Computed values

Pr$_2$Co$_2$I (P6$_3$/mmc, #194) was studied in r2SCAN+rVV10, where its net moment without 4f moments equals 2.58 μB per formula unit, its magnetisation without 4f moments equals 0.24 T and its spin polarisation at Fermi level percent without 4f moments equals -40. Ta$_6$Mo$_5$Au (Immm, #71) was studied in DFT (r2SCAN), where its plasma frequency equals 3.70 eV, its rms Fermi velocity equals 4.29 ×10⁵ m/s, its resistivity times mean free path equals 17.0 ×10⁻¹⁶ Ω m², its lowest plasma frequency equals 3.47 eV, its highest plasma frequency equals 4.02 eV and its resistivity times mean free path along best axis equals 14.8 ×10⁻¹⁶ Ω m². BaAu$_2$SnSeS$_3$ (P1, #1) was studied in r2SCAN+rVV10, where its elastic constant (C24) equals 8.0 GPa, its elastic constant (C25) equals 0.4 GPa, its elastic constant (C26) equals -4.1 GPa, its elastic constant (C34) equals 4.6 GPa, its elastic constant (C35) equals -5.4 GPa and its elastic constant (C36) equals 2.1 GPa. BiIn2RuO8 (Cmmm) was studied in hybrid DFT (HSE06), where its computed band gap equals 1.51 eV. Within r2SCAN+rVV10 shifted to the HSE06 gap, C7H5KOS (C2/c) is found to have a refractive index at 589 nm (along b) of 1.72, a refractive index at 589 nm (at 3° from c) of 1.94 and a refractive index at 589 nm (nearly perpendicular to the bc plane) of 2.01. Within r2SCAN+rVV10, AgHg$_2$PaBr$_6$ (P$\bar{3}$m1, #164) is found to have a volume of 33.7 Å³ per atom. Cs$_4$Na$_2$ScGaF$_{12}$ (R$\bar{3}$m, #166) was studied in r2SCAN shifted to the HSE06 gap, where its onset of direct absorption at 1 per μm equals 9.11 eV, its computed onset above band gap equals 0.19 eV, its onset of direct absorption at 10 per μm equals 9.36 eV, its direct absorption at 589 nm equals 0.00 per μm and its efficiency of an ideal solar cell 0.5 μm thick by direct absorption equals 0.0 %. Within DFT (r2SCAN), Ca$_2$VH$_6$ (Fm$\bar{3}$m, #225) is found to have a mean spins with what they induce (V) of 3 μB. Pt$_2$Cu$_5$Ge (Pbam, #55) was studied in DFT (r2SCAN), where its interband ε2 (3 eV) equals 11 and its interband ε2 (5 eV) equals 5.8. Within r2SCAN + spin-orbit coupling, C$_2$H$_6$Se$_2$ (Fdd2, #43) is found to have a valence spin splitting of 1 meV, a valence spin splitting coefficient α of 0.07 eV Å and a conduction spin splitting of 2 meV. Within DFT (r2SCAN), K$_6$Au$_2$HgO (C2/m, #12) is found to have a plasma frequency of 1.89 eV, a rms Fermi velocity of 3.88 ×10⁵ m/s, a resistivity times mean free path of 55.7 ×10⁻¹⁶ Ω m², a lowest plasma frequency of 1.54 eV, a highest plasma frequency of 2.08 eV and a resistivity times mean free path along best axis of 47.3 ×10⁻¹⁶ Ω m². NaCa$_2$PuBr$_8$ (P2/m, #10) was studied in r2SCAN+U, where its nearest neighbours (Ca–Br) equals 2.84 Å, its nearest neighbours (Pu–Br) equals 2.88 Å and its nearest neighbours (Na–Br) equals 2.92 Å. Measurements on Rb2TiCl6 (Fm-3m) find a density of 2.92 g/cm³ (298 K). vacancy-ordered double perovskite Rb$_2$TiCl$_6$ was studied in r2SCAN+rVV10, where its energy above hull equals 0.0 meV/atom, its cohesive energy equals 3.80 eV/atom and its density equals 3.00 g/cm³. ScRu$_2$Sn (Fm$\bar{3}$m, #225) was studied in DFT (r2SCAN), where its states at the Fermi level equals 0.90 per eV per atom. Within hybrid DFT (HSE06), RaPbZrTiO$_6$ (P4mm, #99) is found to have a computed least direct gap of 3.73 eV, a computed band gap with spin-orbit coupling of 3.03 eV and a computed least direct gap with spin-orbit coupling of 3.62 eV. As$_2$TeSe$_2$ (R$\bar{3}$m, #166) was studied in r2SCAN+rVV10, where its electrons per atom (filled shells, As 4s) equals 1.9, its band centre from the valence band top (filled shells, As 4s) equals -10.62 eV, its electrons per atom (filled shells, As 4p) equals 2.8, its electrons per atom (filled shells, Te 5s) equals 1.8, its band centre from the valence band top (filled shells, Te 5s) equals -11.10 eV and its electrons per atom (filled shells, Te 5p) equals 4.2. Within hybrid DFT (HSE06), CeSbN (P4/nmm, #129) is found to have a computed band gap of 0.00 eV. HfFeNi$_4$ (F$\bar{4}$3m, #216) was studied in DFT (r2SCAN), where its sizes of spin moments (with spin-orbit coupling, Hf) equals 0.18 μB, its sizes of spin moments (with spin-orbit coupling, Fe) equals 3.24 μB, its sizes of spin moments (with spin-orbit coupling, Ni) equals 0.43 μB and its net spin moment (with spin-orbit coupling) equals 4.22 μB per formula unit. YRhGe$_3$ (P2/m, #10) was studied in DFT (r2SCAN), where its plasma frequency equals 3.98 eV, its rms Fermi velocity equals 5.29 ×10⁵ m/s, its resistivity times mean free path equals 17.8 ×10⁻¹⁶ Ω m², its lowest plasma frequency equals 2.89 eV, its highest plasma frequency equals 4.52 eV and its resistivity times mean free path along best axis equals 15.1 ×10⁻¹⁶ Ω m². When MnSe2O5 (ZnSe2O5 type, Pbcn) is measured, the density is 4.2 g/cm³ (single crystal). Within r2SCAN+U, MnSe$_2$O$_5$ (C2/c, #15) is found to have a shear modulus of 23.7 GPa, a Young's modulus of 60.3 GPa, a Poisson ratio of 0.27, a density of 4.27 g/cm³, a hydrostatic bulk modulus of 37.6 GPa and a universal anisotropy index of 1.8. Within DFT (r2SCAN), Sc4MnGa3 (R-3m) is found to have a mean interband ε2 from 800 to 2500 nm of 20. Within DFT (r2SCAN), HfCoIrZn (F$\bar{4}$3m, #216) is found to have a states at the Fermi level of 0.32 per eV per atom. ScHfCoRh (F$\bar{4}$3m, #216) was studied in r2SCAN + spin-orbit coupling, where its orbital moments (spins along a, Sc) equals -0.012 μB, its orbital moments (spins along a, Hf) equals -0.003 μB, its orbital moments (spins along a, Co) equals 0.053 μB and its orbital moments (spins along a, Rh) equals 0.022 μB. Dion–Jacobson layered perovskite CsLaTa$_2$O$_7$ was studied in DFT (r2SCAN), where its electrons per atom (filled shells, Ta 5d) equals 2.4, its band centre from the valence band top (filled shells, Ta 5d) equals -3.62 eV, its electrons per atom (filled shells, O 2p) equals 4.9 and its band centre from the valence band top (filled shells, O 2p) equals -2.25 eV. Within r2SCAN+U shifted to the HSE06 gap, BiFe$_2$InO$_6$ (R3, #146) is found to have a refractive index at long wavelengths of 2.38, an electronic permittivity of 5.68, a refractive index at 589 nm of 2.53, a birefringence at long wavelengths of 0.101, a birefringence at 589 nm of 0.130 and a Abbe number of 11. Tb5S7 (C2/m) was studied in DFT (r2SCAN), where its shear modulus equals 41.4 GPa, its Young's modulus equals 107 GPa, its Poisson ratio equals 0.29, its density equals 6.10 g/cm³, its hydrostatic bulk modulus equals 83.4 GPa and its universal anisotropy index equals 0.41. Within DFT (r2SCAN), NbNi$_4$B$_2$ (Cmmm, #65) is found to have an electrons per atom (filled shells, Nb 4d) of 4.1, a band centre from the Fermi level (filled shells, Nb 4d) of -3.45 eV, an electrons per atom (filled shells, Ni 3d) of 8.8, a band centre from the Fermi level (filled shells, Ni 3d) of -2.38 eV, an electrons per atom (filled shells, B 2p) of 2.7 and a band centre from the Fermi level (filled shells, B 2p) of -4.58 eV. EuSe$_2$O$_5$ (P$\bar{1}$, #2) was studied in DFT (r2SCAN), where its nearest neighbours (Se–O) equals 1.66 Å and its nearest neighbours (Eu–O) equals 2.38 Å. Within r2SCAN+rVV10, C10H8Br4N2Pt (Pc) is found to have a distance to the next valence band of 0.02 eV. Sc$_2$IrGa (P4/mmm, #123) was studied in DFT (r2SCAN), where its nearest neighbours (Sc–Ir) equals 2.80 Å and its nearest neighbours (Sc–Ga) equals 2.88 Å. Rb$_2$CeScSe$_4$ (P2/m, #10) was studied in r2SCAN+rVV10, where its field gradient Vzz (Sc) equals 0.88 ×10²¹ V/m², its field gradient's asymmetry (Sc) equals 0.50, its quadrupole coupling size (Sc) equals 4.68 MHz and its highest NQR line (Sc) equals 0.976 MHz. La$_8$IrSe$_4$S$_3$ (R$\bar{3}$m, #166) was studied in r2SCAN+rVV10, where its energy of formation equals -2.17 eV per atom.